Computed values

When CuAu-ordered In₀.₅Ga₀.₅Sb is calculated with PET-MAD-S 1.6 (machine-learned potential), the elastic modulus C44 is 31.63 GPa, the Poisson's ratio (Voigt–Reuss–Hill average) is 0.271, the empirical-model Hv is 3.608 GPa, the polycrystalline longitudinal elastic wave velocity vl is 3.698 km s⁻¹, the vt (polycrystal) is 2.072 km s⁻¹ and the θD from elastic constants is 216.4 K.
We ran PET-MAD-S 1.6 (machine-learned potential) on SnSi4C5 [I-4m2] and found that its elastic modulus C44 is 188.3 GPa, its Poisson's ratio (Voigt–Reuss–Hill average) is 0.190, its empirical-model Hv is 22.91 GPa, its polycrystalline longitudinal elastic wave velocity vl is 9.662 km s⁻¹, its vt (polycrystal) is 5.976 km s⁻¹ and its θD from elastic constants is 872.3 K.
When ordered Si₀.₅Ge₀.₅ [R-3m, #166] is calculated with GFN1-xTB (tight binding), the elastic modulus C44 is 35.91 GPa.
We ran rigid-ion Morse (force field) on anatase-type ZrO₂ [I4₁/amd, #141] and found that its elastic modulus C44 is 32.17 GPa.
When Ga₅ScN₆ [P3m1, #156] is calculated with PET-OMAD-S+D3(BJ) (machine-learned potential), the elastic modulus C44 is 54.74 GPa, the Poisson's ratio (Voigt–Reuss–Hill average) is 0.312, the polycrystalline longitudinal elastic wave velocity vl is 7.027 km s⁻¹, the vt (polycrystal) is 3.676 km s⁻¹ and the θD from elastic constants is 540.5 K.
We ran DFT-PBE on In₂GaAs₃ [P3m1, #156] (remark: doubtful) and found that its elastic modulus C44 is 24.53 GPa, its Poisson's ratio (Voigt–Reuss–Hill average) is 0.294, its empirical-model Hv is 3.704 GPa, its polycrystalline longitudinal elastic wave velocity vl is 4.004 km s⁻¹, its vt (polycrystal) is 2.164 km s⁻¹ and its θD from elastic constants is 237.7 K.
When Co₃Pt₃Cu₂ [R3m, #160] is calculated with MACE-MPA-0 (machine-learned potential), the elastic modulus C44 is 61.95 GPa.
When Fe₂CoNi [P4/mmm, #123] is calculated with EAM (force field), the elastic modulus C44 is 97.55 GPa, the Poisson's ratio (Voigt–Reuss–Hill average) is 0.353, the polycrystalline longitudinal elastic wave velocity vl is 4.910 km s⁻¹, the vt (polycrystal) is 2.339 km s⁻¹ and the θD from elastic constants is 348.4 K.